First-principles data

formula & case & theory & remark & result \\
\hline
W(110) surface covered by half a monolayer of oxygen on triply coordinated sites in a (2×1) pattern & tricarbonyl(trimethylenemethane)ruthenium adsorbed, 1.13 nm² periodic slab, gas held at 10 Pa & transition-state theory on rev-vdW-DF2//r2SCAN+rVV10 & not checked against measurements; a bond of the adsorbed molecule is much longer than in the gas; a lower, reacted state exists & log10 of the equilibrium fractional coverage by the intact molecule, ignoring reactions (250 °C) -8.3 \\
a-HfO2 with an OH site density of 6.7 sites/nm² & (cyclopentadienyl)trimethoxohafnium adsorbed on a full inhibitor layer of butanethiol (bound by BuSH + OH* → C4H9S* + H2O; 3.3 per nm²), less one molecule per cell,, 1.19 nm² supercell & transition-state theory on rev-vdW-DF2//r2SCAN+rVV10 & not checked against measurements; one patch of a glass that a learned potential made; with estimated vibrations & Arrhenius activation energy of molecular desorption (250 °C) 1.23 eV; log10 of the rate constant of molecular desorption in s⁻¹ (150 °C) 7.1; log10 of the rate constant of molecular desorption in s⁻¹ (250 °C) 9.9; log10 of the rate constant of molecular desorption in s⁻¹ (350 °C) 11.8 \\